* Sc2SbTe [P-6m2, hexagonal]: PET-MAD-S 1.6 (machine-learned potential) (remark: without LO-TO splitting) highest optical phonon frequency at Γ 259 cm^-1
* AlB2N3 [Cmc21, orthorhombic], biaxially strained by +3% in the (001) plane: DFT-r2SCAN theoretical minimum direct energy gap 4.721 eV